Computed values

crystal & system & method & hole mass (harmonic mean over directions) [m_e] \\
\hline
In3GaSe4 & sheet & PBE+D3(BJ) & 4.367 \\